First-principles data

compound & case & theory & remark & result \\
\hline
aqueous [Co(C2O4)(OH)(H2O)3]⁻ & octahedral, quartet, ligand bound by 2 carboxyl O; ligand, in any protonation state: oxalate & B3LYP-D4/C-PCM with no outer waters & - & harmonic wavenumber of the highest-frequency mode 3836 cm-1 \\
cyclo-CH2CH2CH2CH2CHCH adsorbed on Ir(211) & - & optB88-vdW//rev-vdW-DF2 & the same calculation in rev-vdW-DF2 missed its lab check & adsorption energy, with more negative values meaning stronger binding -2.04 eV; ΔE_form (ref. CH4(g) and H2(g)) 3.17 eV \\
the reaction CH3N(CH3)CH2CHN(CH3)CH3* → CH3N(CH3)CH2CHN(CH2)CH3* + H* on Si-terminated NiSi2(111) & - & harmonic transition-state theory on rev-vdW-DF2 & this method missed its lab check on barriers & log10(k1/s⁻¹), forward step, T = 200 °C 3.1; log10(k1/s⁻¹), forward step, T = 300 °C 4.8; log10(k1/s⁻¹), forward step, T = 400 °C 6.0; log10(k_rev/s⁻¹) at 300 °C, per site at unit coverages 5.3 \\
TiSi(210) surface reaction SiH2Cl2* → SiH2Cl* + Cl* (Si-terminated slab, cell edges b < c < a) & - & harmonic transition-state theory on rev-vdW-DF2 & this method missed its lab check on barriers; it probably has a faster way to split & log10(k1/s⁻¹), forward step, T = 200 °C 11.3; log10(k1/s⁻¹), forward step, T = 300 °C 11.5; log10(k1/s⁻¹), forward step, T = 400 °C 11.7; log10(k_rev/s⁻¹) at 300 °C, per site at unit coverages 8.2; log10 of the fraction of gas-phase collisions with the surface that lead to reaction at 300 °C 0.0 \\
CH3CH2CH2CH(ads) → CH3CH2CH2C(ads) + H(ads) on Al-terminated Al3Ti(110) & - & harmonic transition-state theory on r2SCAN+rVV10//rev-vdW-DF2 & the same calculation in rev-vdW-DF2 missed its lab check on barriers & log10(k1/s⁻¹), forward step, T = 200 °C 8.5; log10(k1/s⁻¹), forward step, T = 300 °C 9.3; log10(k1/s⁻¹), forward step, T = 400 °C 9.9; log10(k_rev/s⁻¹) at 300 °C, per site at unit coverages 10.6 \\
pristine wurtzite ZnO(10-10) & reaction Zn* + BCl3(g) → [1 B in Zn's place, with 1 Cl adsorbed]* + ZnCl2(g) at a top Zn atom (originally bonded to 3 O), 1.34 nm² cell & HSE06-D3(BJ)//r2SCAN+rVV10 & not checked against measurements & calculated reaction energy of the conversion reaction -3.02 eV \\
interstitial O in non-crystalline Ga-Zn oxide of metal ratio Ga:Zn = 1:5 & at a site where it rests at charge 0 as a peroxide ion, with O bonded to Zn at 1.94 Å, Zn at 2.00 Å, and O bonded to Zn at 1.96 Å, Zn at 1.97 Å & DD-PBE0 & a learned potential made the glass; not checked against measurements, and a related check on crystals missed; one site in one model & (2−/0) transition level below the conduction band 1.59 eV; (2−/0) transition level above the valence band 2.06 eV \\
amorphous InGaZnO4 quenched at 270 K/ps & O atom (bonded to 3 In; 3.69 Å from the defect) at an O vacancy holding one H (charge -1; as H on metal; the missing O was bonded to 1 In, 1 Ga and 2 Zn; nearest metals Zn at 1.7 Å, Zn at 1.8 Å, Ga at 1.8 Å, In at 2.6 Å and Zn at 3.3 Å) & r²SCAN & not checked against measurements; a learned potential made the glass; it may ionize in a larger cell; metals trap two of the electrons, and in HSE06 such forms are almost never as stable as charge +1; without the cell's charged background, about 0.2 eV higher per unit of positive charge; with the core hole its sign may differ & initial-state O 1s core-level binding energy shift relative to the O average in the defect-free film -0.14 eV; initial-state contribution to the O 1s binding energy shift, referenced to the same atom with no defect present 0.06 eV \\